Computed values

## Ir2Ni6GeSi7 (Pm), -1% equibiaxial strain in (001)
SevenNet-l3i5 (machine-learned potential) results
volume: 12.9 Å³/atom